Computed values

Calculations on a Zn atom (neighbours O at 1.89, 1.95, 1.97 and 2.00 Å; nearest metal Ga at 3.10 Å; 3.9 Å from the defect) at an O vacancy holding one H (charge 0; as H on metal; the missing O was bonded to 4 Zn; nearest metals Zn at 1.8 Å, Zn at 2.2 Å, Zn at 2.8 Å, Zn at 2.9 Å and In at 3.4 Å) in amorphous 1:3:6 indium-gallium-zinc oxide with HSE06 on r2SCAN geometries (remark: not checked against measurements; a learned potential made the glass; it may ionize in a larger cell; the isotropic part lacks core polarization; this form is never the stable one in HSE06) yield a ⁶⁷Zn isotropic hyperfine parameter A_iso of 14.8 MHz, a ⁶⁷Zn HFC tensor principal value of least magnitude of 14.0 MHz, an intermediate-magnitude principal component of the zinc-67 hyperfine interaction of 14.3 MHz and a ⁶⁷Zn HFC tensor principal value of greatest magnitude of 16.3 MHz.
With HSE06 on r2SCAN geometries, we obtain for a Zn atom (neighbours O at 1.90, 1.93 and 1.99 Å; H at 1.71 Å; nearest metal Zn at 2.90 Å; 1.71 Å from the defect) at an O vacancy holding one H (charge 0; as H on metal; the missing O was bonded to 1 Ga and 2 Zn; nearest metals Zn at 1.7 Å, Ga at 1.9 Å, Zn at 2.3 Å, Zn at 3.2 Å and Zn at 3.4 Å) in amorphous gallium zinc oxide with an atomic Ga:Zn ratio of 1:2 (remark: not checked against measurements; a learned potential made the glass; it may ionize in a larger cell; the isotropic part lacks core polarization; this form is never the stable one in HSE06) a ⁶⁷Zn isotropic hyperfine parameter A_iso of 41.3 MHz, a ⁶⁷Zn HFC tensor principal value of least magnitude of 37.7 MHz, an intermediate-magnitude principal component of the zinc-67 hyperfine interaction of 38.8 MHz and a ⁶⁷Zn HFC tensor principal value of greatest magnitude of 47.5 MHz.
With r2SCAN, we obtain for a Zn atom (neighbours O at 1.89, 2.00, 2.02 and 2.03 Å; nearest metal Zn at 2.76 Å; 5.36 Å from the defect) at an O vacancy holding one H (charge 0; as H on metal; the missing O was bonded to 2 In and 2 Zn; nearest metals In at 1.9 Å, Zn at 2.2 Å, In at 2.3 Å, Zn at 2.3 Å and In at 3.3 Å) in amorphous 4:2:3 indium-gallium-zinc oxide (remark: not checked against measurements; a learned potential made the glass; the isotropic part lacks core polarization; this form is never the stable one in HSE06) a ⁶⁷Zn isotropic hyperfine parameter A_iso of 7.1 MHz, a ⁶⁷Zn HFC tensor principal value of least magnitude of 6.4 MHz, an intermediate-magnitude principal component of the zinc-67 hyperfine interaction of 6.8 MHz and a ⁶⁷Zn HFC tensor principal value of greatest magnitude of 8.1 MHz.
With HSE06 on r2SCAN geometries, we obtain for a Zn atom (neighbours O at 1.89, 1.93 and 1.98 Å; H at 1.74 Å; nearest metal Ga at 2.93 Å; 1.74 Å from the defect) at an O vacancy holding one H (charge 0; as H on metal; the missing O was bonded to 2 Ga and 1 Zn; nearest metals Ga at 1.8 Å, Zn at 2.0 Å, Ga at 2.2 Å, Ga at 2.6 Å and Ga at 2.8 Å) in amorphous gallium zinc oxide with an atomic Ga:Zn ratio of 5:1 (remark: not checked against measurements; a learned potential made the glass; it may ionize in a larger cell; the isotropic part lacks core polarization; this form is never the stable one in HSE06) a ⁶⁷Zn isotropic hyperfine parameter A_iso of 47.3 MHz, a ⁶⁷Zn HFC tensor principal value of least magnitude of 43.7 MHz, an intermediate-magnitude principal component of the zinc-67 hyperfine interaction of 44.0 MHz and a ⁶⁷Zn HFC tensor principal value of greatest magnitude of 54.1 MHz.
Calculations on a Zn atom (neighbours O at 1.89, 1.89 and 2.12 Å; H at 1.65 Å; nearest metal Ga at 2.89 Å; 1.65 Å from the defect) at an O vacancy holding one H (charge 0; as H on metal; the missing O was bonded to 2 Ga and 1 Zn; nearest metals Ga at 1.7 Å, Ga at 1.8 Å, Zn at 2.0 Å, Zn at 3.8 Å and In at 3.8 Å) in amorphous form of InGaZnO4 with LAK on r2SCAN geometries (remark: not checked against measurements; a learned potential made the glass; it may ionize in a larger cell; the isotropic part lacks core polarization; this form is never the stable one in HSE06) yield a ⁶⁷Zn isotropic hyperfine parameter A_iso of 35.5 MHz, a ⁶⁷Zn HFC tensor principal value of least magnitude of 30.4 MHz, an intermediate-magnitude principal component of the zinc-67 hyperfine interaction of 32.4 MHz and a ⁶⁷Zn HFC tensor principal value of greatest magnitude of 43.7 MHz.
With r2SCAN, we obtain for a Zn atom (neighbours O at 1.93, 2.06, 2.07 and 2.08 Å; nearest metal In at 3.06 Å; 3.12 Å from the defect) at an O vacancy holding one H (charge 0; as H on metal; the missing O was bonded to 2 In and 2 Zn; nearest metals Zn at 1.9 Å, In at 2.3 Å, In at 2.3 Å, Zn at 2.5 Å and Zn at 3.1 Å) in amorphous 3:1:1 indium-gallium-zinc oxide (remark: not checked against measurements; a learned potential made the glass; it may ionize in a larger cell; the isotropic part lacks core polarization; this form is never the stable one in HSE06) a ⁶⁷Zn isotropic hyperfine parameter A_iso of 83.6 MHz, a ⁶⁷Zn HFC tensor principal value of least magnitude of 79.7 MHz, an intermediate-magnitude principal component of the zinc-67 hyperfine interaction of 81.3 MHz and a ⁶⁷Zn HFC tensor principal value of greatest magnitude of 89.8 MHz.
With LAK on r2SCAN geometries, we obtain for a Zn atom (neighbours O at 1.95, 1.96 and 1.98 Å; nearest metal Zn at 2.64 Å; 2.03 Å from the defect) at an O vacancy holding one H (charge 0; as H on metal; the missing O was bonded to 1 In and 3 Zn; nearest metals Zn at 2.0 Å, Zn at 2.3 Å, Zn at 2.3 Å, In at 2.4 Å and Zn at 2.7 Å) in amorphous In-Zn oxide (In:Zn = 1:2) (remark: not checked against measurements; a learned potential made the glass; it may ionize in a larger cell; the isotropic part lacks core polarization; this form is never the stable one in HSE06) a ⁶⁷Zn isotropic hyperfine parameter A_iso of 217 MHz, a ⁶⁷Zn HFC tensor principal value of least magnitude of 205 MHz, an intermediate-magnitude principal component of the zinc-67 hyperfine interaction of 209 MHz and a ⁶⁷Zn HFC tensor principal value of greatest magnitude of 239 MHz.
With HSE06 on r2SCAN geometries, we obtain for a Zn atom (neighbours O at 1.95, 1.96 and 1.99 Å; nearest metal Zn at 2.86 Å; 1.96 Å from the defect) at an O vacancy with one H 2.1 Å away (charge 0; as H on metal; the missing O was bonded to 4 Zn; the metals nearest to the vacant site are Zn at 1.9 Å, Zn at 2.0 Å, Zn at 2.1 Å, Zn at 2.4 Å and Zn at 2.7 Å) in amorphous In-Zn oxide (In:Zn = 1:5) (remark: not checked against measurements; a learned potential made the glass; it may ionize in a larger cell; the isotropic part lacks core polarization; this form is never the stable one in HSE06) a ⁶⁷Zn isotropic hyperfine parameter A_iso of 175 MHz, a ⁶⁷Zn HFC tensor principal value of least magnitude of 167 MHz, an intermediate-magnitude principal component of the zinc-67 hyperfine interaction of 168 MHz and a ⁶⁷Zn HFC tensor principal value of greatest magnitude of 188 MHz.
Calculations on a Zn atom (neighbours O at 1.93, 1.98, 1.98 and 2.11 Å; nearest metal Zn at 3.15 Å; 4.17 Å from the defect) at interstitial H (charge 0; as H on metal; nearest metals Zn at 1.8 Å, In at 2.2 Å, In at 2.8 Å, In at 3.0 Å and Zn at 3.1 Å) in amorphous indium zinc oxide with an atomic In:Zn ratio of 5:1 with LAK on r2SCAN geometries (remark: a learned potential made the glass; the structure isn't a minimum in HSE06; the isotropic part lacks core polarization; this form is never the stable one in HSE06) yield a ⁶⁷Zn isotropic hyperfine parameter A_iso of -13.9 MHz, a ⁶⁷Zn HFC tensor principal value of least magnitude of -6.3 MHz, an intermediate-magnitude principal component of the zinc-67 hyperfine interaction of -17.2 MHz and a ⁶⁷Zn HFC tensor principal value of greatest magnitude of -18.3 MHz.